Task: estimate the LDA result for CdCTe2 (R3m).
Answer: DOS within ~0.2 eV of EF 0.475 states/eV per atom and Fermi velocity averaged over the Fermi surface 4.703 10⁵ m/s

Task: estimate the LDA result for MoB4 (Immm).
Answer: DOS within ~0.2 eV of EF 0.082 states/eV per atom

Q: What does PBE give for hcp platinum?
A: The DOS within ~0.2 eV of EF is 1.966 states/eV per atom and the Fermi velocity averaged over the Fermi surface is 3.605 10⁵ m/s.

Q: What does PBEsol give for Hf2N4NbTi (No. 65) (+1% biaxial strain in the (001) plane)?
A: The DOS within ~0.2 eV of EF is 0.403 states/eV per atom, the elastic strain energy is 3.614 meV atom⁻¹ and the average in-plane stress (σxx + σyy)/2 (tensile > 0) is 5.711 GPa.

Q: What does PBEsol give for CHfSiTi (No. 160)?
A: The DOS within ~0.2 eV of EF is 0.406 states/eV per atom and the Fermi velocity averaged over the Fermi surface is 4.709 10⁵ m/s.

Task: estimate the RPBE result for hcp indium.
Answer: DOS within ~0.2 eV of EF 0.474 states/eV per atom and Fermi velocity averaged over the Fermi surface 13.01 10⁵ m/s

Q: What does BLYP give for As2Mn2Sr (No. 164) (-1.6% biaxial strain in the (0001) plane) (remark: doubtful)?
A: The DOS within ~0.2 eV of EF is 0.228 states/eV per atom.

Q: What does PBE give for ordered Ba0.5Ca0.5MnBi2 (No. 99) (+1% biaxial strain in the (100) plane) (remark: not the ground state; doubtful)?
A: The DOS within ~0.2 eV of EF is 0.617 states/eV per atom.

Q: What does RPBE give for CoRe2Si (No. 216)?
A: The DOS within ~0.2 eV of EF is 0.586 states/eV per atom, the Fermi velocity averaged over the Fermi surface is 3.178 10⁵ m/s, the electron spin polarization in an energy window around EF is -16.42 % and the largest local spin magnetic moment μ_spin is 1.491 μ_B.

Task: estimate the r2SCAN result for CoHfNiSi2 (No. 119).
Answer: DOS within ~0.2 eV of EF 0.391 states/eV per atom, electron spin polarization in an energy window around EF 2.62 % and largest local spin magnetic moment μ_spin 0.925 μ_B

Q: What does PW91 give for C2VZr (No. 166) (-3.6% uniaxial strain along [11-20])?
A: The DOS within ~0.2 eV of EF is 0.450 states/eV per atom, the Fermi velocity averaged over the Fermi surface is 3.926 10⁵ m/s, the elastic strain energy is 19.90 meV atom⁻¹ and the σ (uniaxial, tension positive) is -16.09 GPa.

Task: estimate the r2SCAN result for AuAl (Pm-3m).
Answer: DOS within ~0.2 eV of EF 0.311 states/eV per atom, Fermi velocity averaged over the Fermi surface 11.58 10⁵ m/s and energy relative to the Cmmm phase 33.22 meV atom⁻¹

Q: What does r2SCAN give for lanthanum aluminum germanide (No. 109)?
A: The DOS within ~0.2 eV of EF is 0.192 states/eV per atom, the Hill-averaged shear modulus GH is 50.94 GPa, the isotropic Young's modulus in the Voigt–Reuss–Hill (VRH) scheme is 124.8 GPa, the C11 is 109.5 GPa, the C12 is 52.34 GPa and the C13 is 48.93 GPa.

Q: What does r2SCAN give for N2NbTi (No. 123)?
A: The DOS within ~0.2 eV of EF is 0.435 states/eV per atom and the Fermi velocity averaged over the Fermi surface is 8.366 10⁵ m/s.

Task: estimate the LAK result for Co3GeMoSi3 (No. 146) (at 2 GPa) (remark: doubtful: the average over energy may be far from the value at the Fermi level itself, and can even change the other way).
Answer: DOS within ~0.2 eV of EF 0.682 states/eV per atom

Q: What does LDA give for ordered CdS0.5Se0.5 (No. 38)?
A: The DOS within ~0.2 eV of EF is 0.054 states/eV per atom.

Q: What does rVV10 give for chromium diselenide (No. 164) (+3% uniaxial strain along [11-20])?
A: The DOS within ~0.2 eV of EF is 0.612 states/eV per atom, the Fermi velocity averaged over the Fermi surface is 3.656 10⁵ m/s, the electron spin polarization in an energy window around EF is 65.76 %, the largest local spin magnetic moment μ_spin is 2.440 μ_B, the elastic strain energy is 4.604 meV atom⁻¹ and the σ (uniaxial, tension positive) is 2.345 GPa.

Q: What does r2SCAN give for fluorite-type PtSn2?
A: The DOS within ~0.2 eV of EF is 0.305 states/eV per atom, the Fermi velocity averaged over the Fermi surface is 9.596 10⁵ m/s, the Hill-averaged shear modulus GH is 27.83 GPa, the isotropic Young's modulus in the Voigt–Reuss–Hill (VRH) scheme is 76.82 GPa, the C11 is 150.9 GPa and the C12 is 84.60 GPa.

Task: estimate the PBEsol result for LuMnRh2 (No. 225) (on the lattice of MnRh2Ti).
Answer: DOS within ~0.2 eV of EF 0.382 states/eV per atom, Fermi velocity averaged over the Fermi surface 2.843 10⁵ m/s, electron spin polarization in an energy window around EF 21.19 %, Hill-averaged shear modulus GH 84.02 GPa, isotropic Young's modulus in the Voigt–Reuss–Hill (VRH) scheme 227.5 GPa and C11 340.1 GPa

Task: estimate the LAK result for NiPdPt2Si4 (No. 6) (at 4 GPa).
Answer: DOS within ~0.2 eV of EF 0.249 states/eV per atom

Q: What does WC give for B1 yttrium antimonide?
A: The DOS within ~0.2 eV of EF is 0.148 states/eV per atom.

Task: estimate the r2SCAN result for AgIn (C2/m) (+1.5% biaxial strain in the (001) plane).
Answer: DOS within ~0.2 eV of EF 0.307 states/eV per atom, Fermi velocity averaged over the Fermi surface 12.31 10⁵ m/s and average in-plane stress (σxx + σyy)/2 (tensile > 0) 1.267 GPa

Q: What does PBEsol give for GeSn2 (No. 164) (at 3 GPa)?
A: The DOS within ~0.2 eV of EF is 0.094 states/eV per atom.

Q: What does PBEsol give for CoFe6Mn (No. 123) (-1.5% biaxial strain in the (001) plane)?
A: The DOS within ~0.2 eV of EF is 0.933 states/eV per atom, the electron spin polarization in an energy window around EF is 28.01 % and the largest local spin magnetic moment μ_spin is 2.261 μ_B.

Task: estimate the PBE result for α-Ti (P63/mmc) (-0.8% biaxial strain in the (0001) plane).
Answer: DOS within ~0.2 eV of EF 1.088 states/eV per atom, Fermi velocity averaged over the Fermi surface 2.707 10⁵ m/s, elastic strain energy 1.428 meV atom⁻¹ and average in-plane stress (σxx + σyy)/2 (tensile > 0) -1.644 GPa

Task: estimate the AM05 result for GePdTi (No. 129).
Answer: DOS within ~0.2 eV of EF 0.795 states/eV per atom

Q: What does PBEsol give for Bi2GaTl (No. 123) (remark: doubtful: the k-mesh, or the interpolation on it, may be too coarse)?
A: The DOS within ~0.2 eV of EF is 0.454 states/eV per atom and the Fermi velocity averaged over the Fermi surface is 6.331 10⁵ m/s.

Task: estimate the LDA result for iron(II) bromide (No. 136) (remark: not the ground state).
Answer: DOS within ~0.2 eV of EF 1.333 states/eV per atom, electron spin polarization in an energy window around EF -99.87 % and largest local spin magnetic moment μ_spin 3.429 μ_B
As measured, FeBr2 (hexagonal, P-3m1) has an ordered moment of 4.4 μB (for Fe, neutron diffraction).

Q: What does r2SCAN give for GaNiPtRe (No. 216) (remark: not the ground state)?
A: The DOS within ~0.2 eV of EF is 0.778 states/eV per atom, the Fermi velocity averaged over the Fermi surface is 2.904 10⁵ m/s, the electron spin polarization in an energy window around EF is 22.25 % and the largest local spin magnetic moment μ_spin is 1.572 μ_B.

Q: What does PBE give for CuNiTi2 (No. 11) (+1.5% uniaxial strain along [001])?
A: The DOS within ~0.2 eV of EF is 0.661 states/eV per atom.

Task: estimate the PBEsol result for MgFeO2 (R-3m) (-0.8% biaxial strain in the (0001) plane).
Answer: DOS within ~0.2 eV of EF 0.385 states/eV per atom, Fermi velocity averaged over the Fermi surface 2.071 10⁵ m/s, electron spin polarization in an energy window around EF -100 %, largest local spin magnetic moment μ_spin 3.485 μ_B, elastic strain energy 1.363 meV atom⁻¹ and average in-plane stress (σxx + σyy)/2 (tensile > 0) -2.541 GPa

Task: estimate the LDA result for CoHfNiSi6 (No. 156) (at 2.5 GPa).
Answer: DOS within ~0.2 eV of EF 0.217 states/eV per atom